DFT results

formula & space group & case & theory & remark & result \\
\hline
tetragonal Cd$_{6}$S$_{5}$Se & #115 & Cd-site Hg (site 1 of 3), 1 of 12 replaced & r2SCAN+D3(BJ) & doubtful: it includes the strain energy of another functional's geometry & substitution energy 1.19 eV \\
orthorhombic intermetallic Mg$_{4}$La$_{2}$PtAg & #38 & (010) surface plane, film 4.4 angstroms in thickness & PBEsol & - & surface energy 0.97 J/m² \\
corundum-type V$_{2}$O$_{3}$ & - & vanadium-site Pt, 1 of 16 replaced & GAM & - & density of states within about 0.4 eV of the Fermi level 0.671 states/eV per atom; spin polarisation near the Fermi level 93.73 %; net spin moment of the cell 27 μB; largest spin moment on one atom 1.987 μB \\
Pb6SSeTe4 & P1, triclinic & Al_Pb (next to 2 S and 4 Te), 1-in-18 replacement & r2SCAN+rVV10 & doubtful & substitution energy 0.27 eV \\
CaGeO$_{3}$ perovskite & #62 & (001) surface plane, film 5.3 angstroms in thickness & vdW-DF & doubtful: it includes the strain energy of another functional's geometry & surface energy 0.95 J/m² \\
monoclinic ordered ZnGeSb$_{0.5}$P$_{1.5}$ & #5 & - & HSE06 & - & hole mass (harmonic mean over directions) 0.219 m_e; energy of mixing from ZnGeP2 and ZnGeSb2 in the I-42d structure 40.87 meV/atom \\
Li2CaAg2As2 & R-3m & (11-20) surface, 11.0 Å film & HSE06 & doubtful: it includes the strain energy of another functional's geometry & surface energy 0.78 J/m² \\
SrIn6Ga2 & P4/mmm & Pb substituting for Ga, 1 in 8 & HSE06 & - & substitution energy 0.40 eV \\
rhombohedral lanthanum tin bismuth telluride (La$_{8}$SnBi$_{4}$Te$_{3}$) & #166 & Bi-site Sb (site 1 of 2), 1 of 8 replaced & PBEsol & - & density of states within about 0.4 eV of the Fermi level 0.370 states/eV per atom \\
HgZn4S2Te3 & R3m & neutral Te-on-Hg antisite, 40-atom cell & LDA & - & net spin moment of the cell 1.938 μB; largest spin moment on one atom 0.912 μB \\
monoclinic lanthanum yttrium scandium phosphide (LaY$_{2}$ScP$_{4}$) & #10 & P-site Sn (next to 1 La, 2 Sc and 3 Y), 1 of 16 replaced & PBEsol & - & density of states within about 0.4 eV of the Fermi level 0.256 states/eV per atom \\
tetragonal intermetallic Ca$_{2}$Pd$_{3}$ & #127 & (100) surface plane, film 7.0 angstroms in thickness & HSE06 & - & work function 2.99 eV \\
trigonal hafnium tantalum selenide (Hf$_{4}$TaSe$_{10}$) & #164 & - & r2SCAN+D3(BJ) & - & lattice constant a 3.700 Å; lattice constant c 31.05 Å \\
VW8 & I4/mmm & (110) surface, 13.3 Å film & r2SCAN & - & mean distance to the nearest neighbour 2.676 Å; distance between the film's outermost nuclei 10.98 Å; shortest distance between two atoms 2.644 Å \\
tetragonal chromium silicide (CrSi) & #129 & (001) surface plane, film 10.3 angstroms in thickness & r2SCAN & - & mean distance to the nearest neighbour 2.431 Å; distance between the film's outermost nuclei 8.929 Å; shortest distance between two atoms 2.416 Å \\
tetragonal intermetallic Hf$_{5}$NbRh$_{4}$ & #123 & - & vdW-DF2 & doubtful: it includes the strain energy of another functional's geometry & energy of formation -0.65 eV per atom \\
monoclinic ordered Y$_{3}$Ta$_{0.5}$Nb$_{0.5}$O$_{7}$ & #12 & neutral native Nb interstitial, supercell size: 44 atoms & DD-PBE0 & - & theoretical gap between filled and empty levels 2.521 eV; net spin moment of the cell 1 μB; largest spin moment on one atom 0.496 μB \\
orthorhombic intermetallic Au$_{4}$Ga$_{3}$ & #42 & - & N12 & - & density of states within about 0.4 eV of the Fermi level 0.377 states/eV per atom \\
monoclinic GeSbSe & #12 & - & HSE06+D3 & - & volume 28.5 Å³ per atom \\
rhombohedral rhodium manganese telluride (RhMn$_{3}$Te$_{8}$) & #166 & - & rVV10 & - & net moment 0.71 μB per atom \\
monoclinic intermetallic Ag$_{6}$Al & #12 & - & PBEsol & - & energy of formation -0.06 eV per atom \\
monoclinic MgZn$_{5}$S$_{4}$Se$_{2}$ & #8 & Zn-site Cu (site 4 of 5), 1 of 10 replaced & PBEsol & - & theoretical widest gap near the Fermi level 1.563 eV; theoretical gap between filled and empty levels 0.000 eV \\
orthorhombic titanium aluminum oxide (Ti$_{3}$AlO) & #63 & (110) surface plane, film 8.7 angstroms in thickness & HSEsol & doubtful: it includes the strain energy of another functional's geometry & surface energy 2.40 J/m² \\
MgFe6Ge6 & P6/mmm & neutral Fe-on-Ge antisite (site 2 of 3), 39-atom cell & LDA & - & density of states within about 0.4 eV of the Fermi level 0.711 states/eV per atom; spin polarisation near the Fermi level -27.09 %; net spin moment of the cell 37.26 μB; largest spin moment on one atom 3.028 μB \\
tetragonal intermetallic CaMg$_{8}$Rh$_{4}$ & #139 & Rh-site Pd, x_Pd = 25% & r2SCAN & - & lattice constant a 9.172 Å; lattice constant c 5.761 Å; mean distance from the doped site to its 10 nearest neighbours 2.807 Å; change in volume per atom 1.036 % \\
intermetallic Ca$_{3}$Mg$_{2}$Zn$_{2}$ & - & slab model of the (100) surface, ~11 Å thick, indexed on the ordered crystal's axes, outermost Mg replaced by Cd & PBEsol & - & mean distance to the nearest neighbour 2.828 Å; height between the outermost atoms 8.631 Å; distance from a replaced site to the nearest atom of the rest of the film 2.744 Å \\
YAg7Al5 & C2 & neutral Al-on-Ag antisite (next to 5 Ag, 5 Al and 2 Y), 26-atom cell & r2SCAN & - & mean outward shift of the defect site's first shell of neighbours -0.022 Å; largest shift of a host atom 0.113 Å \\
monoclinic ordered HgSi$_{0.5}$Ge$_{0.5}$S & #7 & - & PBEsol & - & energy of mixing from HgGeS and HgSiS in the Pmn21 structure -3.684 meV/atom \\
trigonal potassium copper cobalt hydride (K$_{2}$CuCoH$_{6}$) & #164 & - & SevenNet-l3i5 (machine-learned potential) & - & lowest optical phonon at the zone centre (negative if imaginary) 92.49 cm⁻¹ \\
rhombohedral ordered Cd$_{0.25}$Zn$_{0.75}$Se$_{0.25}$Te$_{0.75}$ & #160 & Cd-site Ga, 1 of 4 replaced & AM05 & doubtful: it includes the strain energy of another functional's geometry & substitution energy 0.94 eV \\
NbSe2 & P63/mmc & - & MS-PBEl & - & density of states within about 0.4 eV of the Fermi level 0.603 states/eV per atom \\
L12 TiIr$_{3}$ & - & - & LDA & doubtful: it includes the strain energy of another functional's geometry & energy of formation -0.74 eV per atom \\